Simulation summary

Crystal	Space group	Functional	Shear modulus G [GPa]	Young's modulus of elasticity [GPa]
cubic trifluoramine (NF3)	P2_13	r2SCAN+rVV10	4	9
monoclinic LuCu3In2O6	C2/m	r2SCAN+U	37	101
tetragonal V6IrSi	P-4m2	r2SCAN	117	301
La4Si3	I-43d	r2SCAN	31	77
BiCd2SbI4	R3m	r2SCAN+rVV10	10	25
trigonal Cs2RbH3	P-3m1	r2SCAN	7	18
tetragonal Mg4PdPtAg2	P4/mmm	r2SCAN+rVV10	36	96
tetragonal ordered Hf0.125Zr0.875O2	I-4m2	r2SCAN	69	186
orthorhombic zirconium(III) iodide (ZrI3)	Pmmn	r2SCAN+rVV10	10	24
trigonal Hf3O	P-31m	PBEsol	91	230
Y3Cu8MgO16	P1	r2SCAN+U	69	180
cubic In8AsO8	Fm-3m	PBEsol	19	53
monoclinic ordered Cs0.25Na0.75GaSb4	P2_1/m	r2SCAN+rVV10	17	41
Fe2P-type dipalladium silicide	-	PBEsol	57	157
cubic LiWOsGa	F-43m	r2SCAN	97	254
hexagonal W3IrC2	P-6m2	r2SCAN	234	581
orthorhombic TiV2C3	Immm	r2SCAN	218	527
tetragonal TaNi2B2	I4/mmm	r2SCAN	185	459
rhombohedral Bi2CdS4	R-3m	r2SCAN+D4	20	52
hexagonal Ba5La3Zn3TaO15	P6_3mc	r2SCAN	46	119
V2O5	P4	r2SCAN+rVV10	38	86
beta-mercury(II) sulfide	F-43m	r2SCAN+rVV10	13	37
Ga2As2HBr	R3m	r2SCAN+rVV10	23	58
cubic Si5As6H2	I-43m	r2SCAN	24	60
rhombohedral Cu4Re6Te3S8	R-3c	r2SCAN	22	57
cubic PdIn	Pm-3m	r2SCAN+rVV10	38	104
orthorhombic scandium sesquiselenide (Sc2Se3)	Fddd	r2SCAN	35	87
HfSiOTe3	Cmmm	r2SCAN	26	66
Sr3GeO	Pnma	r2SCAN	36	86
tetragonal Hg2SnP2Se	I-4m2	r2SCAN	22	59
rhombohedral BeAl10O16	R3m	r2SCAN	118	300
tetragonal AgCuAl2Te4	I-4	r2SCAN+rVV10	21	57